Calculated properties

a-C:H network whose H atomic fraction is 36% (represented by C₉₆H₅₄), reaction C=C + HBr → C(Br)-CH of one molecule with one C=C bond, averaged over 3 representative bonds
functional: PBE0-D3(BJ) on r2SCAN+rVV10 geometries
remark: barely checked against measurements; the glass is a bond-switching model; probably about 0.2 eV too low, to judge by coupled cluster on molecules; many such bonds gave no path
E(TS) − E(free molecule) − E(empty glass): 1.72 eV

surface reaction SiH₃SiH₂SiH₂(a) → SiH₂SiH₂(a) + SiH₃(a) on (Sc,Si)-terminated ScSi(010) in the c < a < b axis convention
functional: harmonic transition-state theory on r2SCAN+rVV10//rev-vdW-DF2
remark: the same calculation in rev-vdW-DF2 missed its lab check on barriers
log10 of the reverse rate constant in s⁻¹ at 300 °C, per site at unit coverages: 3.4

zinc-blende GaP (space group #216), Cr incorporated on the Ga sublattice, charge 0, spin 3/2, about C3v symmetry, nucleus: P with 4 Ga at 2.36 to 2.37 Å, 5.93 Å from the atom with the most spin, mean of 6 alike
functional: HSE06
remark: the isotropic part lacks core polarization
isotropic ³¹P hyperfine coupling constant: -2.74 MHz
axial hyperfine parameter b of phosphorus-31 (with A∥ = a + 2b): -1.51 MHz

Si(111), with one H on each top Si atom, etch step (*Si)3Si(CH3) + HF(g) → (*Si)2SiF(CH3) + *SiH (HF breaking the Si-Si back bond), 1.15 nm² cell
functional: r2SCAN+rVV10
remark: its k-points omit Γ, so the gap may be too wide
energy of the highest occupied state of the initial slab, referenced to vacuum: -4.89 eV
slab LUMO energy vs. vacuum before the reaction step: -3.47 eV

amorphous oxide with a metal composition of In:Ga:Zn = 2:3:1, O atom (bonded to 2 In and 1 Ga at 1.81 to 2.18 Å), quenched structure 8, no defects
functional: r2SCAN with semicore states
remark: such values missed their lab check; a learned potential made the glass
NQCC C_Q for ¹⁷O: 5.53 MHz

monoclinic ZrO₂, Pd incorporated on the Zr sublattice, total magnetization (μB): 1 for q = +1, 0 for q = 0
functional: DD-r2SCAN + one-dimensional multiphonon theory with HSE06 coupling
remark: the same atoms are lower as another defect; the host also self-traps holes; such values missed their lab check badly, and real capture can be far faster
direct non-radiative multiphonon capture cross-section for holes at 300 K, defect initially in charge state 0: 8.5e-15 cm²

second transition state in the aqueous cleavage of the Si-H bond of Si(SiH3)3-H (a cluster model of silicon) by F⁻, 6 further explicit waters, etchant at 1 mol/L, associative path; at this point: Si-H breaks and H transfer
functional: B3LYP-D4/C-PCM
length of the Si–H bond to the leaving group: 2.179 Å
magnitude of the imaginary wavenumber: 93 1/cm

pristine hexagonal La₂O₃(0001), Cl atom (in Cl3Si; bonded to Si, and to La of the surface; one of 3 alike) of reacted SiCl4 (split into Cl3Si (on La and O) and Cl (on La)), at a coverage of 0.83/nm²
functional: r2SCAN ΔSCF on r2SCAN+rVV10 geometries
remark: not checked against measurements; other products may be lower; a little less sure, as it converged slowly
Cl 2p3/2 binding energy minus that of Cl bonded to Si in gaseous SiCl₄: -1.39 eV
electronic relaxation part of the chlorine 2p3/2 XPS shift, referenced to Cl attached to Si in SiCl₄ vapour: -1.06 eV

stibnite (Sb₂S₃), Ag incorporated on the Sb sublattice, Wyckoff 4c, CN = 6 (S), d_avg = 2.84 Å
functional: r2SCAN+rVV10
net atomic charge of Ag from Bader analysis, defect charge state +2: 0.57 e
net atomic charge of Ag from Bader analysis, defect charge state 0: 0.47 e
net atomic charge of Ag from Bader analysis, defect charge state -1: 0.52 e
net atomic charge of Ag from Bader analysis, defect charge state -2: 0.44 e
net atomic charge of Ag from Bader analysis, defect charge state -4: 0.38 e

Al_Si substitutional defect near the SiO₂/Al₀.₂₅Ga₀.₇₅N interface, polar-face model, 3.8 Å inside the a-SiO₂ layer, measured from interface 2 with the N-face (0001̄) of Al₀.₂₅Ga₀.₇₅N, site bonded to 4 O atoms
functional: HSE06
remark: one site in one model; this method missed its lab check
trap energy ET − EV for the 0/-1 transition, with respect to the Al₀.₂₅Ga₀.₇₅N valence band: 0.43 eV
EC − Et (0/-1, Al₀.₂₅Ga₀.₇₅N): 3.29 eV
trap energy ET − EV for the 0/-1 transition, with respect to the a-SiO₂ valence band: 1.27 eV
EC − Et (0/-1, a-SiO₂): 6.20 eV

SiH2I2 adsorbed on Si-terminated TaSi2(10-12) precovered with 7.9 CH3O per nm², 1.53 nm² cell
functional: r2SCAN+rVV10//rev-vdW-DF2
remark: the same calculation in rev-vdW-DF2 missed its lab check on clean surfaces; the surface itself rearranges; the layer rearranges into a lower form than its reference; an adsorbed state may be short-lived; it may split as it lands; the layer has a lower arrangement that the search missed; the search may have missed a lower arrangement of the layer; may include a further rebuilding of the surface; it binds differently on the clean surface
change in adsorption energy relative to the clean surface (positive = weaker binding): 0.75 eV

Ru (space group #194), Si-Cl complex (substitutional Si and off-center substitutional Cl on two Ru sites), supercell size: 96 sites
functional: r2SCAN
remark: not checked against measurements; may include binding to the vacancy beside Cl; the interaction reaches far, so further shells and periodic images may matter; only an order of magnitude, with no vibrational entropy
log₁₀ K_pair at 100 °C (dilute-limit equilibrium ratio of pair concentration to the product of isolated-solute concentrations, all per host atom): 4.8
log₁₀ K_pair at 400 °C (dilute-limit equilibrium ratio of pair concentration to the product of isolated-solute concentrations, all per host atom): 3.0

indium gallium oxide (amorphous, 2 In per 1 Ga), Ga atom (neighbours O at 1.84, 1.86, 1.87 and 2.18 Å; H at 2.05 Å; nearest metal Ga at 2.89 Å; 1.92 Å from the defect) at an O vacancy holding one H (charge 0; as H on metal; the missing O was bonded to 2 In and 2 Ga; nearest metals Ga at 1.9 Å, Ga at 2.1 Å, In at 2.2 Å, In at 2.6 Å and Ga at 3.4 Å)
functional: LAK on r2SCAN geometries
remark: not checked against measurements; a learned potential made the glass; the structure isn't a minimum in HSE06; it may ionize in a larger cell; the isotropic part lacks core polarization; this form is never the stable one in HSE06
Fermi contact term of the ⁶⁹Ga nucleus: 276 MHz
⁶⁹Ga principal hyperfine coupling (smallest in magnitude): 258 MHz
principal ⁶⁹Ga HFCC (middle in magnitude): 259 MHz
⁶⁹Ga hyperfine principal value (largest in magnitude): 311 MHz

regular Si-Si bond near the SiO₂/Si(001) interface (model 2), 1.9 Å into the Si from interface 1, total charge 0, reaction: Si-Si + HF → Si-F + H-Si
functional: HSE06
remark: one path at one site in one model; an end point may not be fully relaxed; not checked against measurements
energy of the transition state with respect to the neutral site plus free HF: 1.73 eV
relative energy of the final state (zero: separated neutral site and HF gas molecule): -0.74 eV

gallium zinc oxide (amorphous, 1 Ga per 5 Zn), H atom (neighbours Zn at 1.74 Å (which has 3 O), Zn at 1.80 Å (3 O), Ga at 2.15 Å (3 O); nearest O at 2.55 and 2.60 Å) at an O vacancy holding one H (charge 0; as H on metal; the missing O was bonded to 1 Ga and 2 Zn; nearest metals Ga at 1.6 Å, Zn at 1.9 Å, Zn at 1.9 Å, Zn at 2.9 Å and Ga at 3.2 Å)
functional: r2SCAN
remark: not checked against measurements; a learned potential made the glass; it may ionize in a larger cell; this form is never the stable one in HSE06
isotropic ¹H HFCC: 215 MHz
principal hyperfine parameter Aii of ¹H (smallest in magnitude): 210 MHz
A_mid(¹H) (hyperfine principal value of intermediate magnitude): 212 MHz
largest-magnitude principal value of the ¹H hyperfine tensor: 224 MHz

the reaction Ru(acac)* → Ru(CH3C(O)CHC(CH2)O)* + H* on Al/Ru-terminated RuAl(110), acac: acetylacetonate
functional: r2SCAN+rVV10//rev-vdW-DF2
remark: the same calculation in rev-vdW-DF2 missed its lab check; the slab's lower magnetic state isn't used
activation barrier relative to the adsorbed reactant: 0.17 eV

an antiparallel bilayer of GaSe-type AlS sliding from AbbA BaaB to AbbA CbbC stacking, sites lettered from the bottom, anions in capitals
functional: rev-vdW-DF2
remark: not checked against measurements; this method probably binds layers somewhat too strongly
interlayer binding energy (in AbbA BaaB stacking): 16.67 meV/Å²
ΔEs per unit cell, starting from AbbA BaaB stacking: 12.63 meV per unit cell
sliding barrier per area (out of AbbA BaaB stacking): 1.146 meV/Å²
sliding barrier out of AbbA CbbC stacking: 11.13 meV per unit cell

amorphous oxide with a metal composition of In:Ga:Zn = 3:2:1, In atom (bonded to 5 O at 2.08 to 2.24 Å), quenched structure 6, no defects
functional: r2SCAN with semicore states
remark: such values missed their lab check, which had only other elements; a learned potential made the glass
¹¹⁵In nuclear quadrupole coupling constant (C_Q): -126 MHz

Co(CH₂CHCH₂)(CO)₃(a) → Co(CH₂CHCH₂)(CO)₂(a) + CO(a), CoSi₂(110), Co/Si termination
functional: harmonic transition-state theory on optB88-vdW//rev-vdW-DF2
remark: the same calculation in rev-vdW-DF2 missed its lab check on barriers; an adsorbed state has a lower form, perhaps behind a barrier; DFT didn't follow the whole path
log10 kf(200 °C) in s⁻¹: 10.1
log10 kf(300 °C) in s⁻¹: 10.4
log10 kf(400 °C) in s⁻¹: 10.6

polar orthorhombic (Pca21) HfO2 with Sc on 3.12% of the cation sites and P on 3.12% of the cation sites, stress-free, one quasi-random Hf30ScPO64 cell, single domain, axis 1 the long one and 3 along the polarization as counted from fluorite
functional: r2SCAN+rVV10
remark: not checked against measurements
33 component of the piezoelectric stress tensor e: -1.25 C/m2
31 component of the piezoelectric stress tensor e: -1.74 C/m2
32 component of the piezoelectric stress tensor e: -1.49 C/m2
15 component of the piezoelectric stress tensor e: -0.23 C/m2
24 component of the piezoelectric stress tensor e: 0.61 C/m2

ordered AlSb₀.₅As₀.₅ (space group #115), F interstitial defect, ordered phase of the alloy
functional: HSE06
remark: a lower state may be missing; this method missed its lab check
highest thermodynamically stable charge state: 1 e
lowest stable charge state: -1 e

indium gallium oxide (amorphous, 3 In per 1 Ga), O atom (bonded to 2 In and 2 Ga; 2.99 Å from the defect) at an O vacancy holding two H (charge 0; as two H on metals; the missing O was bonded to 2 In and 2 Ga; nearest metals Ga at 1.8 Å, In at 2.3 Å, Ga at 2.5 Å, In at 2.6 Å and Ga at 3.5 Å)
functional: HSE06 on r2SCAN geometries
remark: such values missed their lab check; a learned potential made the glass
NQCC C_Q for ¹⁷O: 3.25 MHz

AlAs (F-43m) with Ge replacing 3.12% of the As atoms (6.8×10²⁰ cm⁻³), periodic neutral impurities, r2SCAN lattice of the undoped host, spin-orbit coupling neglected
functional: TASK on r2SCAN geometries
remark: not checked against measurements
E_VBM − EF (pristine host, rigid bands, equal hole concentration): 0.145 eV
rigid-band density of states at the Fermi level of the undoped host at the same hole concentration: 6.9e+21 per eV per cm³

atomic H adsorbed on Si-terminated MnP-type RhSi(011) (axes b < a < c) precovered with 8.8 CH3 per nm², supercell area of 1.58 nm²
functional: rev-vdW-DF2
remark: the layer has a lower arrangement that the search missed; the search may have missed a lower arrangement of the layer
net charge of the adsorbed species by Bader analysis: -0.11 e
work function change upon adsorption, ΔΦ: -0.02 eV
highest adsorbate normal-mode frequency (harmonic approximation): 1889 1/cm